{"compound": "MnZrSe3", "space_group": "P21/m, No. 11", "method": "r2SCAN+rVV10", "formation energy from the elements [eV atom⁻¹]": -1.26}
{"compound": "BiGeSe4", "space_group": "P-1, No. 2", "method": "r2SCAN+rVV10", "formation energy from the elements [eV atom⁻¹]": -0.30}
{"compound": "SrY2F8", "space_group": "C2/m", "method": "r2SCAN+rVV10", "formation energy from the elements [eV atom⁻¹]": -4.46}
{"compound": "AgCo2InTe6", "space_group": "P1, No. 1", "method": "r2SCAN+rVV10", "formation energy from the elements [eV atom⁻¹]": -0.18}
{"compound": "Hf2VN4", "space_group": "Cmcm, No. 63", "method": "r2SCAN", "formation energy from the elements [eV atom⁻¹]": -1.52}
{"compound": "MgZnBeS3", "space_group": "P21, No. 4", "method": "r2SCAN+rVV10", "formation energy from the elements [eV atom⁻¹]": -1.26}
{"compound": "NaScTe2", "space_group": "R-3m", "method": "r2SCAN+rVV10", "formation energy from the elements [eV atom⁻¹]": -1.41}
{"compound": "YNb3C3", "space_group": "Cm, No. 8", "method": "PBEsol", "formation energy from the elements [eV atom⁻¹]": -0.58}
{"compound": "Cu2VO5", "space_group": "P-1, No. 2", "method": "r2SCAN", "formation energy from the elements [eV atom⁻¹]": -1.43}
{"compound": "MoRh2Cu", "space_group": "Pmc21, No. 26", "method": "r2SCAN", "formation energy from the elements [eV atom⁻¹]": -0.16}
{"compound": "gamma-Sb2O3", "experimental value": "Sb4O6 (solid I): formation enthalpy -1417.1 kJ/mol (298 K)", "method": "r2SCAN", "formation energy from the elements [eV atom⁻¹]": -1.37}
{"compound": "BiTi2O6", "space_group": "P-62m", "method": "r2SCAN+rVV10", "formation energy from the elements [eV atom⁻¹]": -2.38}